DFT results

According to DFT-LDA, the (110) face of HfTiN2 (No. 123) (film thickness 4.4 Å) (remark: doubtful: it includes the strain energy of another functional's geometry) has a surface energy of 1.8 J/m2.
At the optB88-vdW level, the (010) surface of Y4InN5 (Immm) (9.7 Å film) (remark: doubtful: it includes the strain energy of another functional's geometry) shows a surface energy of 1.2 J/m2.
According to MACE-MPA-0 (machine-learned potential), the (11-20) face of AuAlSn2 (No. 164) (film thickness 9.0 Å) has a surface energy of 0.5 J/m2.
At the revPBE level, the (001) surface of HfCuGe (I4/mmm) (6.7 Å film) (remark: doubtful: it includes the strain energy of another functional's geometry) shows a surface energy of 1.6 J/m2.
According to PET-OMat-S (machine-learned potential), the (11-20) surface of HfWC (P3m1) (7.7 Å film) has a surface energy of 2.8 J/m2.
At the DFT (PBE) level, the (010) face of Hf4CN3 (No. 12) (film thickness 8.1 Å) shows a surface energy of 3.0 J/m2.
At the r2SCAN meta-GGA level, the (100) face of D023 zirconium trialuminide (No. 139) (film thickness 10.0 Å) (remark: doubtful: it includes the strain energy of another functional's geometry) shows a surface energy of 1.8 J/m2.
According to Stillinger-Weber (force field), the (100) surface of Zn6TeS2Se3 (C2) (6.0 Å film) has a surface energy of 1.0 J/m2.